Calculated properties

Within r2SCAN, FeScAlVN4 (space group Cm, #8) is found to have an enthalpy of formation of -1.3 eV/atom.
Ba4Mn2TiSbO11 (space group I41md, #109) was studied in HSE06, where its HSE06 mean altermagnetic band splitting equals 0.320 eV.
Within AFQMC on cohesion (with the RPA's size correction), ScInO3 (space group R-3, #148) is found to have an AFQMC atomization energy per atom of 5.80 eV/atom and a ratio of the correlation contribution to the total cohesive energy of 36 %.
Within r2SCAN, a (0001)-oriented Ti5FeSb3 surface (space group P63/mcm, #193) (remark: perhaps lowered by a distortion) is found to have a surface formation energy of 1.3 J m⁻².
Within PBEsol+DMFT at 600 K with a fixed double counting, paramagnetic, Y3FeAl3Si2 (space group P-62m, #189) is found to have an energy gap from paramagnetic DMFT of 0.0 eV, a m*/m_band (DMFT) of 1.47, a γ per formula unit (DMFT) of 14.7 mJ/(mol K²), a max. local √⟨m_z²⟩ (DMFT) of 1.88 μ_B and a largest PM-state long-lived site magnetic moment along one axis calculated with DMFT of 0.72 μ_B.
Within r2SCAN+rVV10, GaTe3Cl4 (space group P1, #1) is found to have a bulk modulus B0 of 12 GPa.
CsBiMnCl6 (space group P312) was studied in r2SCAN+U+rVV10 (remark: the magnetic order is undecided), where its max. atomic moment equals 4.51 μ_B, its magnetisation μ0M equals 0.19 T and its energy advantage of parallel spin alignment over the best alternative arrangement equals 0.0 meV per magnetic atom.
Within PBEsol+DMFT at 600 K with a fixed double counting, MnP-type vanadium arsenide (space group Pnma, #62) (double counting: fixed, bands: pbesol, kelvin: 600) is found to have a relative DMFT spectral weight of the magnetic ions at the poorer gap edge (taken as 0 for no gap or a gap set by a wide band) of 0.00 %.
NaYSn (space group P4/nmm, #129) was studied in r2SCAN, where its enthalpy of formation equals -0.5 eV/atom.
HfTaN3 (space group Cmcm, #63) was studied in B3LYP, where its computed VBM–CBM gap equals 0.5 eV.
Within r2SCAN, CoGe3 (space group Cmce, #64) (NM calculation) is found to have a calculated density of 7.42 g/cm³, a cohesive energy (E_coh) of 4.00 eV/atom and an electronic DOS g(EF) of 0.415 per eV per atom.
LiNbO3-type manganese(II) titanate was studied in r2SCAN+U, where its shear modulus G equals 76 GPa and its Young's modulus (Y) equals 198 GPa.
InOsO4 (space group P21/c, #14) was studied in HSE06, where its computed Eg^dir equals 2.08 eV.
Within r2SCAN, LaSmSiO5 (space group P21/c) is found to have a calculated density of 5.82 g/cm³ and an E_compound − E_competing phases of 11 meV per atom. When it is measured, the density is 6.1 g/cm³ (solid solution).
NiFe2Se3 (space group Pmmn, #59) was studied in r2SCAN+rVV10, where its max. atomic moment equals 3.02 μ_B, its magnetisation μ0M equals 0.00 T, its magnitude of the spin polarisation P at the Fermi energy equals 0.00 % and its energy advantage of parallel spin alignment over the best alternative arrangement equals -213 meV per magnetic atom.
SnVF4 (space group Pna21) was studied in r2SCAN+U+rVV10, where its calculated density equals 4.96 g/cm³ and its E_compound − E_competing phases equals 46 meV per atom.
Within SCAN, rhombohedral boron carbide (space group R-3m, #166) is found to have a mean atomic volume of 7 Å³ per atom.
Within r2SCAN, Cd2Ru2O7 (space group Fd-3m, #227) is found to have an E_compound − E_competing phases of -99 meV per atom.
Within HSE06, CuHg2AlS4 (space group I-4, #82) is found to have a computed Eg^dir of 1.34 eV and a computed Eg (with SOC) of 1.32 eV.
Within r2SCAN, Sn5C (space group P2/m, #10) is found to have a mean atomic volume of 32 Å³ per atom.
Mn3Cu2 (space group I4/mmm, #139) was studied in r2SCAN, where its calculated density equals 7.26 g/cm³, its E_compound − E_competing phases equals 37 meV per atom, its cohesive energy (E_coh) equals 3.57 eV/atom and its electronic DOS g(EF) equals 0.53 per eV per atom.
Within r2SCAN+U, NFO (space group C2/m, #12) is found to have a mean atomic volume of 10 Å³ per atom.
Ca2ZnIrO6 (space group P21/c) was studied in r2SCAN, where its bulk modulus B0 equals 153 GPa.
Within r2SCAN+rVV10, W9Se13S17 (space group P1, #1) is found to have a bulk modulus B0 of 35 GPa.
Within r2SCAN, Sc2In2N3 (space group P-4m2, #115) is found to have an enthalpy of formation of -1.2 eV/atom.
Ba2SmMgN3 (space group Cm) was studied in r2SCAN, where its mean atomic volume equals 20 Å³ per atom.
Within derived from HSE06 under pressure (with r2SCAN's cells and pressures), ScAl3C3 (space group Pnma, #62) is found to have a magnitude of the derivative of the HSE06 energy gap with respect to ln V of 0.79 eV.
Cs2LiNbSe4 (space group C2, #5) was studied in HSEsol, where its enthalpy of formation equals -1.3 eV/atom.
Within r2SCAN, marcasite-type ruthenium dinitride is found to have a magnetization M of 0.0 μB/atom.
Within r2SCAN, Cr5B2 (space group P4/mbm, #127) is found to have a max. atomic moment of 2.46 μ_B, a magnetisation μ0M of 0.28 T and a magnitude of the spin polarisation P at the Fermi energy of 1 %.
lanthanum dialuminide (space group P42/mmc, #131) was studied in r2SCAN, where its calculated density equals 4.15 g/cm³, its E_compound − E_competing phases equals 33 meV per atom, its cohesive energy (E_coh) equals 4.21 eV/atom and its electronic DOS g(EF) equals 0.66 per eV per atom. As measured, LaAl2 (Fd-3m) has a density of 4.74 g/cm³ (X-ray density).
Within r2SCAN+rVV10, CmSeI (space group Pmmn) is found to have a max. atomic moment of 6.74 μ_B, a magnetisation μ0M of 0.00 T and an energy advantage of parallel spin alignment over the best alternative arrangement of -11 meV per magnetic atom.